First-principles data

[r2SCAN+D4] C₆H₈B₂O₄ (P1̄) (remark: doubtful): harmonic average of the effective mass of holes over crystal directions = 1.709 m_0